Relaxed structures from a DFT study of interstitial N at the perfect basal screw dislocation in GaN (P63mc)

They can include metastable forms and reference structures, such as a clean host or a free molecule. Learned potentials proposed many of the starting structures, and made any amorphous part.

The defect in the dipole's cell (Ga288N289, charge -3), relaxed in r2SCAN:
577
Lattice="16.6421 -15.5336 1.5917 16.5744 15.5336 -1.592 0 0 12.7345" pbc="T T T"
N 23.261 7.436 -0.651
Ga 10.363 8.083 -0.644
Ga 23.266 5.472 -0.535
N 12.206 7.452 -0.482
Ga 21.43 8.085 -0.487
N 21.432 10.04 -0.482
Ga 12.203 10.671 -0.516
N 21.413 4.871 -0.353
Ga 12.22 5.501 -0.415
N 17.734 7.458 -0.391
Ga 15.896 8.093 -0.396
N 15.896 10.043 -0.413
Ga 17.735 10.681 -0.398
N 15.903 4.866 -0.299
Ga 17.739 5.507 -0.297
N 17.73 12.631 -0.333
Ga 15.89 13.269 -0.324
N 23.116 2.235 -0.202
N 12.206 2.263 -0.172
N 17.717 2.275 -0.096
Ga 15.889 2.916 -0.123
Ga 21.357 2.916 -0.149
Ga 17.755 0.327 0.135
N 15.924 -0.317 0.152
N 21.424 -0.333 0.23
Ga 12.237 0.317 0.191
N 3.862 2.272 0.197
Ga 29.732 2.916 0.174
N 17.767 -2.903 0.33
Ga 15.929 -2.265 0.307
Ga 23.253 0.339 0.307
N 12.245 -2.919 0.398
Ga 21.453 -2.272 0.418
N 10.428 -0.328 0.384
Ga 10.41 -2.271 0.542
Ga 23.305 -4.859 0.639
N 23.286 -2.913 0.609
Ga 7.614 2.898 0.554
N 7.616 4.851 0.604
N 10.406 -5.509 0.67
Ga 26.034 5.442 0.662
N 27.007 -5.501 0.904
N 9.432 7.442 0.935
Ga 24.2 8.071 0.916
Ga 6.7 -4.857 0.956
N 6.689 -2.902 0.971
Ga 27.002 -2.271 0.974
N 27.003 -0.345 1.005
Ga 9.445 5.489 0.959
N 25.723 2.204 1.051
N 24.18 4.878 1.071
N 20.495 7.463 1.123
Ga 13.132 8.093 1.116
N 13.133 10.041 1.086
Ga 20.502 10.679 1.122
N 28.841 -2.92 1.157
Ga 4.854 -2.274 1.174
N 9.396 2.247 1.248
N 13.148 4.861 1.202
Ga 20.495 5.512 1.236
N 14.973 7.457 1.196
Ga 18.658 8.096 1.194
N 18.659 10.046 1.187
Ga 14.968 10.682 1.177
Ga 6.646 0.348 1.308
Ga 28.79 0.329 1.332
Ga 23.999 2.933 1.346
N 18.655 4.873 1.306
Ga 14.981 5.506 1.278
N 14.964 12.631 1.251
Ga 18.656 13.269 1.266
N 4.836 -0.323 1.381
N 32.532 -0.315 1.418
Ga 13.134 2.913 1.41
Ga 1.144 0.328 1.46
N 14.967 2.273 1.485
N 20.434 2.275 1.487
Ga 18.625 2.921 1.485
N 14.999 -13.261 1.705
Ga 18.684 -12.613 1.737
Ga 14.997 0.323 1.727
N 13.173 -0.323 1.798
N 18.673 -0.317 1.755
Ga 20.505 0.334 1.779
N 28.768 2.289 1.751
Ga 4.8 2.922 1.827
N 18.703 -10.662 1.902
Ga 15.023 -10.029 1.912
N 15.008 -2.906 1.915
Ga 18.689 -2.264 1.915
N 13.192 -10.668 1.99
Ga 20.54 -10.024 1.99
N 15.015 -8.077 1.991
Ga 18.699 -7.438 2.003
N 18.697 -5.489 1.999
Ga 15.011 -4.854 1.997
N 20.524 -2.907 2.012
Ga 13.168 -2.272 1.963
N 24.211 -0.309 2.005
Ga 9.443 0.318 1.966
N 6.592 2.238 2.015
N 20.536 -8.075 2.087
Ga 13.175 -7.438 2.061
N 13.176 -5.492 2.081
Ga 20.539 -4.855 2.066
N 9.462 -2.913 2.175
Ga 24.233 -2.243 2.204
Ga 26.986 3.042 2.159
Ga 6.668 5.486 2.184
N 9.461 -8.116 2.251
Ga 24.237 -7.451 2.288
N 24.239 -5.499 2.251
Ga 9.47 -4.864 2.272
N 27.013 4.956 2.251
N 7.633 -5.502 2.527
Ga 26.074 -4.847 2.479
N 26.057 -2.901 2.533
Ga 7.638 -2.26 2.55
Ga 25.97 0.507 2.481
N 23.258 7.468 2.544
Ga 10.364 8.089 2.538
N 10.392 4.851 2.592
Ga 23.253 5.523 2.671
N 12.205 7.454 2.7
Ga 21.422 8.1 2.7
N 21.429 10.05 2.702
Ga 12.199 10.69 2.664
N 3.918 -2.903 2.766
Ga 29.763 -2.256 2.772
N 7.684 -0.317 2.752
Ga 10.378 2.906 2.837
N 21.412 4.883 2.835
Ga 12.22 5.503 2.768
N 17.735 7.462 2.795
Ga 15.895 8.096 2.788
N 15.896 10.046 2.768
Ga 17.735 10.683 2.785
N 17.731 12.633 2.849
N 29.764 -0.305 2.906
N 15.902 4.868 2.886
Ga 17.739 5.511 2.891
Ga 15.89 13.271 2.857
N 2.076 -0.316 3.025
Ga 3.903 0.337 3.019
Ga 31.591 0.326 3.021
N 12.207 2.263 3.012
N 23.122 2.263 2.992
N 17.711 2.277 3.101
Ga 15.885 2.918 3.066
Ga 21.344 2.931 3.057
N 17.759 -13.259 3.304
Ga 15.929 -12.616 3.306
N 15.921 -0.316 3.338
Ga 17.751 0.329 3.322
Ga 29.75 2.924 3.346
N 21.426 -0.321 3.42
Ga 12.237 0.318 3.374
N 3.864 2.273 3.377
N 15.947 -10.665 3.489
Ga 17.78 -10.024 3.499
N 17.765 -2.902 3.515
Ga 15.928 -2.264 3.492
Ga 23.248 0.346 3.513
N 21.467 -10.659 3.582
Ga 12.272 -9.999 3.607
N 17.775 -8.073 3.588
Ga 15.936 -7.438 3.582
N 15.935 -5.488 3.59
Ga 17.774 -4.851 3.582
N 12.245 -2.918 3.582
Ga 21.455 -2.266 3.602
N 10.428 -0.327 3.567
N 12.252 -8.056 3.664
Ga 21.469 -7.442 3.692
N 21.469 -5.491 3.673
Ga 12.241 -4.866 3.68
Ga 10.41 -2.27 3.725
N 25.966 2.344 3.702
Ga 7.614 2.897 3.736
Ga 10.394 -7.461 3.827
Ga 23.309 -4.844 3.819
N 23.293 -2.893 3.79
N 7.617 4.85 3.785
N 23.304 -8.092 3.859
N 10.404 -5.504 3.85
Ga 26.035 5.527 3.88
N 27.009 -5.495 4.083
Ga 6.699 -4.852 4.138
Ga 26.996 -2.201 4.142
Ga 9.445 5.489 4.14
N 9.431 7.443 4.116
Ga 24.194 8.098 4.114
N 6.688 -2.898 4.153
N 26.998 -0.257 4.196
N 28.833 -2.897 4.335
N 24.207 4.894 4.25
N 20.496 7.467 4.311
Ga 13.132 8.095 4.296
N 13.134 10.043 4.262
Ga 20.502 10.682 4.309
Ga 4.853 -2.272 4.357
N 9.395 2.246 4.431
Ga 24.216 2.932 4.404
N 13.149 4.861 4.386
Ga 20.499 5.518 4.429
N 14.973 7.458 4.38
Ga 18.659 8.098 4.38
N 18.66 10.048 4.371
Ga 14.971 10.682 4.359
N 14.969 12.63 4.433
Ga 18.657 13.269 4.449
Ga 6.647 0.348 4.491
Ga 28.81 0.34 4.511
N 18.66 4.874 4.493
Ga 14.982 5.507 4.463
N 4.836 -0.322 4.564
N 32.533 -0.314 4.593
Ga 1.147 0.329 4.639
Ga 13.134 2.914 4.596
N 14.967 2.274 4.673
N 20.445 2.277 4.68
Ga 18.632 2.923 4.677
N 15.005 -13.259 4.879
Ga 18.687 -12.612 4.915
N 18.674 -0.316 4.939
Ga 14.996 0.324 4.912
N 28.828 2.286 4.929
N 13.173 -0.322 4.982
Ga 20.503 0.336 4.97
Ga 4.801 2.922 5.009
N 18.705 -10.661 5.083
Ga 15.026 -10.023 5.096
N 15.008 -2.904 5.099
Ga 13.167 -2.27 5.147
Ga 18.689 -2.264 5.099
Ga 9.442 0.318 5.15
N 13.194 -10.659 5.167
Ga 20.541 -10.022 5.171
N 15.015 -8.072 5.175
Ga 18.7 -7.437 5.186
N 18.698 -5.487 5.182
Ga 15.011 -4.851 5.181
Ga 20.54 -4.853 5.249
N 20.525 -2.903 5.195
N 24.26 -0.296 5.198
N 6.592 2.239 5.198
Ga 27.006 2.961 5.184
N 20.537 -8.073 5.269
Ga 13.175 -7.431 5.25
N 13.175 -5.486 5.267
N 24.243 -5.493 5.43
N 9.462 -2.909 5.359
Ga 24.241 -2.241 5.386
N 27.016 4.903 5.413
Ga 6.668 5.484 5.365
N 9.457 -8.059 5.45
Ga 24.238 -7.447 5.469
Ga 9.471 -4.859 5.457
N 7.63 -5.483 5.715
Ga 26.08 -4.837 5.653
N 26.071 -2.886 5.707
Ga 7.638 -2.259 5.734
N 23.263 7.453 5.732
Ga 10.364 8.085 5.717
Ga 26.054 0.372 5.823
N 10.392 4.851 5.774
Ga 12.206 10.675 5.847
Ga 29.769 -2.259 5.95
N 7.683 -0.316 5.936
Ga 23.274 5.496 5.86
N 12.206 7.453 5.881
Ga 21.429 8.094 5.888
N 21.431 10.047 5.887
N 3.919 -2.901 5.95
Ga 10.376 2.906 6.02
N 21.431 4.877 6.018
Ga 12.219 5.502 5.95
N 17.737 7.46 5.98
Ga 15.897 8.094 5.972
N 15.898 10.043 5.951
Ga 17.738 10.681 5.97
N 17.734 12.631 6.033
Ga 15.894 13.268 6.04
N 29.782 -0.312 6.085
N 23.212 2.263 6.11
N 15.907 4.867 6.071
Ga 17.744 5.509 6.078
N 2.076 -0.315 6.207
Ga 3.904 0.337 6.202
Ga 31.606 0.325 6.201
N 12.204 2.263 6.196
Ga 21.415 2.923 6.221
N 17.722 2.278 6.289
Ga 15.892 2.917 6.252
N 17.768 -13.259 6.482
Ga 15.941 -12.614 6.481
N 15.924 -0.315 6.522
Ga 17.754 0.33 6.508
Ga 29.786 2.924 6.511
N 21.443 -0.319 6.597
Ga 12.236 0.318 6.559
N 3.866 2.272 6.56
N 15.952 -10.664 6.668
Ga 17.784 -10.023 6.681
N 17.766 -2.901 6.698
Ga 15.928 -2.264 6.676
Ga 23.266 0.352 6.684
N 26.008 2.262 6.705
N 21.467 -10.659 6.764
Ga 12.267 -10.011 6.789
N 12.249 -8.062 6.848
N 17.777 -8.073 6.771
Ga 15.939 -7.436 6.765
N 15.936 -5.487 6.773
Ga 17.775 -4.85 6.766
N 12.245 -2.914 6.767
Ga 21.461 -2.267 6.783
N 10.427 -0.327 6.752
Ga 21.469 -7.444 6.874
N 21.469 -5.493 6.854
Ga 12.245 -4.859 6.867
Ga 10.409 -2.269 6.91
Ga 7.612 2.897 6.92
N 23.303 -8.095 7.038
Ga 10.402 -7.439 7.022
N 10.407 -5.489 7.039
Ga 23.31 -4.849 6.999
N 23.297 -2.898 6.965
N 7.615 4.85 6.969
Ga 26.057 5.507 7.044
N 27.012 -5.499 7.26
Ga 6.698 -4.847 7.328
N 6.687 -2.894 7.34
Ga 27.014 -2.256 7.338
Ga 9.445 5.487 7.324
N 9.433 7.44 7.298
Ga 24.2 8.084 7.299
N 27.042 -0.32 7.419
N 24.239 4.851 7.435
N 13.138 10.033 7.446
N 28.851 -2.914 7.519
Ga 4.852 -2.271 7.543
N 20.5 7.457 7.494
Ga 13.134 8.087 7.48
Ga 14.975 10.676 7.543
Ga 20.504 10.677 7.495
N 9.394 2.247 7.615
Ga 24.268 2.885 7.591
N 13.149 4.861 7.568
Ga 14.982 5.504 7.645
Ga 20.515 5.505 7.615
N 14.974 7.455 7.563
Ga 18.664 8.093 7.565
N 18.662 10.044 7.556
N 14.978 12.623 7.617
Ga 18.656 13.267 7.635
N 4.834 -0.321 7.75
Ga 6.645 0.348 7.676
Ga 28.852 0.319 7.695
N 18.672 4.87 7.676
N 32.541 -0.318 7.778
Ga 1.152 0.327 7.824
Ga 13.133 2.913 7.778
N 14.965 2.272 7.853
N 20.494 2.277 7.854
Ga 18.666 2.918 7.856
N 15.036 -13.261 8.056
Ga 18.69 -12.613 8.097
N 18.684 -0.315 8.12
Ga 14.996 0.324 8.096
Ga 20.517 0.335 8.15
N 28.88 2.263 8.077
N 13.173 -0.321 8.166
Ga 4.798 2.921 8.195
Ga 27.06 2.924 8.223
N 13.206 -10.661 8.344
N 18.705 -10.661 8.266
Ga 15.032 -10.022 8.277
N 15.008 -2.905 8.283
Ga 13.168 -2.269 8.332
Ga 18.693 -2.264 8.281
Ga 9.442 0.318 8.334
Ga 20.541 -10.025 8.354
N 15.019 -8.072 8.358
Ga 13.177 -7.437 8.433
Ga 18.7 -7.438 8.369
N 18.698 -5.489 8.364
Ga 15.012 -4.853 8.365
Ga 20.54 -4.857 8.431
N 20.526 -2.907 8.372
N 24.279 -0.313 8.369
N 6.59 2.239 8.383
N 20.537 -8.076 8.451
N 13.176 -5.49 8.451
N 9.461 -2.909 8.545
N 9.464 -8.074 8.629
N 24.239 -5.51 8.609
Ga 9.471 -4.859 8.645
Ga 24.244 -2.258 8.564
N 27.034 4.867 8.566
Ga 6.667 5.481 8.551
Ga 24.235 -7.46 8.651
Ga 26.075 -4.868 8.835
N 7.632 -5.493 8.899
N 26.065 -2.926 8.884
Ga 7.638 -2.258 8.92
N 23.271 7.423 8.912
Ga 10.364 8.079 8.904
Ga 26.082 0.349 9.005
N 10.391 4.851 8.959
Ga 12.212 10.659 9.034
N 3.919 -2.904 9.136
Ga 29.779 -2.275 9.137
N 7.682 -0.315 9.121
Ga 12.22 5.5 9.135
Ga 23.3 5.451 9.052
N 12.207 7.451 9.067
Ga 21.439 8.08 9.07
N 15.898 10.041 9.137
N 21.435 10.037 9.07
Ga 10.376 2.906 9.204
N 21.445 4.863 9.206
N 17.735 7.457 9.161
Ga 15.897 8.092 9.155
Ga 17.737 10.68 9.154
N 17.732 12.63 9.219
Ga 15.892 13.266 9.229
N 29.799 -0.329 9.275
N 23.269 2.247 9.349
N 15.905 4.865 9.251
Ga 17.743 5.506 9.255
N 2.074 -0.317 9.396
Ga 3.901 0.336 9.389
Ga 31.618 0.319 9.388
N 12.204 2.263 9.379
Ga 15.893 2.915 9.428
Ga 21.457 2.906 9.419
N 17.722 2.273 9.455
N 17.777 -13.261 9.667
Ga 15.954 -12.616 9.664
N 15.925 -0.317 9.703
Ga 12.236 0.318 9.742
Ga 17.757 0.327 9.687
N 26.09 2.225 9.695
N 3.863 2.272 9.748
Ga 29.805 2.911 9.68
N 21.443 -0.329 9.775
N 15.954 -10.665 9.853
N 21.465 -10.661 9.949
Ga 17.786 -10.024 9.866
Ga 17.776 -4.852 9.949
N 17.768 -2.903 9.88
Ga 15.93 -2.265 9.859
N 10.427 -0.327 9.935
Ga 23.271 0.33 9.857
Ga 12.276 -10.022 9.967
N 12.253 -8.072 10.032
N 17.778 -8.074 9.955
Ga 15.939 -7.438 9.95
N 15.937 -5.489 9.958
N 21.463 -5.501 10.038
N 12.245 -2.918 9.95
Ga 21.459 -2.275 9.963
Ga 21.466 -7.45 10.058
Ga 12.244 -4.865 10.05
N 23.288 -2.926 10.133
Ga 10.41 -2.27 10.094
Ga 7.612 2.897 10.105
N 23.303 -8.098 10.224
Ga 10.404 -7.456 10.206
N 10.407 -5.501 10.223
Ga 23.305 -4.869 10.177
N 7.615 4.85 10.155
Ga 26.059 5.462 10.219
N 27.011 -5.504 10.449
Ga 6.7 -4.853 10.511
N 6.688 -2.898 10.523
Ga 27.02 -2.32 10.504
Ga 9.444 5.487 10.509
N 9.432 7.44 10.485
Ga 24.206 8.071 10.473
N 27.067 -0.401 10.552
N 24.253 4.804 10.637
N 13.136 10.031 10.637
N 28.862 -2.935 10.704
Ga 4.853 -2.273 10.727
N 14.974 7.454 10.747
N 20.496 7.455 10.672
Ga 13.133 8.085 10.667
Ga 18.661 8.093 10.745
N 18.661 10.044 10.739
Ga 14.971 10.676 10.728
Ga 20.504 10.675 10.675
N 9.394 2.247 10.799
N 13.149 4.861 10.753
Ga 14.982 5.503 10.828
Ga 20.503 5.503 10.785
N 14.969 12.625 10.804
Ga 18.657 13.267 10.819
N 4.835 -0.323 10.934
Ga 6.645 0.347 10.86
Ga 28.856 0.291 10.877
Ga 24.342 2.799 10.916
N 18.661 4.869 10.855
N 32.534 -0.318 10.974
Ga 1.146 0.327 11.013
N 14.967 2.272 11.033
N 20.457 2.265 11.012
Ga 13.134 2.913 10.96
Ga 18.645 2.917 11.025
N 15.05 -13.267 11.237
N 28.914 2.235 11.249
Ga 18.685 -12.615 11.288
N 13.174 -0.323 11.349
N 18.679 -0.319 11.302
Ga 14.998 0.323 11.277
Ga 20.514 0.327 11.328
Ga 27.121 2.883 11.254
Ga 4.798 2.921 11.38
N 13.205 -10.674 11.529
N 18.703 -10.663 11.453
Ga 15.031 -10.027 11.462
Ga 20.54 -10.026 11.54
N 15.019 -8.076 11.542
N 18.697 -5.49 11.549
Ga 15.011 -4.856 11.549
N 15.008 -2.907 11.466
Ga 13.168 -2.271 11.515
Ga 18.693 -2.267 11.465
N 24.21 -0.38 11.541
Ga 9.442 0.318 11.517
N 20.536 -8.078 11.637
Ga 13.176 -7.445 11.618
Ga 18.699 -7.439 11.554
N 13.176 -5.496 11.635
Ga 20.54 -4.859 11.615
N 20.527 -2.911 11.557
N 6.59 2.238 11.568
N 9.462 -2.913 11.728
Ga 24.211 -2.302 11.743
Ga 6.667 5.484 11.736
N 9.47 -8.107 11.808
Ga 24.234 -7.457 11.838
N 24.234 -5.505 11.798
Ga 9.472 -4.864 11.827
N 27.033 4.806 11.752
Ga 26.074 -4.867 12.027
N 7.635 -5.502 12.079
N 26.058 -2.922 12.074
Ga 7.638 -2.26 12.103
Ga 26.043 0.165 12.072
N 10.392 4.851 12.143
N 3.919 -2.906 12.318
Ga 29.768 -2.273 12.33
N 7.684 -0.317 12.304
N 25.848 2.044 12.347
Ga 10.377 2.906 12.388
N 29.774 -0.325 12.478
N 2.075 -0.317 12.58
Ga 3.902 0.336 12.572
Ga 31.594 0.324 12.58
N 17.762 -13.261 12.859
Ga 15.931 -12.621 12.864
N 15.948 -10.669 13.042
N 21.466 -10.66 13.134
Ga 17.781 -10.026 13.051
N 17.777 -8.076 13.139
Ga 15.938 -7.44 13.134
N 15.936 -5.49 13.141
Ga 17.775 -4.852 13.133
Ga 12.266 -10.036 13.154
N 12.248 -8.084 13.215
Ga 21.467 -7.447 13.244
N 21.464 -5.497 13.224
Ga 12.242 -4.866 13.231
N 23.303 -8.095 13.411
Ga 10.399 -7.466 13.385
